Calculated properties

With hybrid DFT (HSE06), we obtain for TlMnVSe3 (space group Cmcm, orthorhombic) a calculated least direct gap of 0.14 eV.